compound & symmetry & method & energy gain upon hole self-trapping [eV] & ε_STH − ε_VBM [eV] \\
\hline
rhombohedral TaAlPbCaO6 & R3 & r2SCAN & 0.49 & 1.29 \\
monoclinic Hf2TeO6 & P21 & r2SCAN+rVV10 & 0.42 & 1.35 \\
YAG (Al5Y3O12) & Ia-3d & r2SCAN & 0.66 & 2.01 \\
monoclinic GaP4N7 & C2/c & r2SCAN+rVV10 & 0.69 & 2.02 \\
H3P5O9 & P-1 & r2SCAN+rVV10 & 0.55 & 1.55 \\
GaO & R-3 & r2SCAN & 0.48 & 1.52 \\
triclinic Ba2Sr3O9 & P1 & r2SCAN & 1.19 & 2.53 \\
CaLaAlO4 & I4mm & r2SCAN & 0.27 & 1.45 \\
cubic Mg2SiO4 & Fd-3m & r2SCAN & 0.86 & 2.22 \\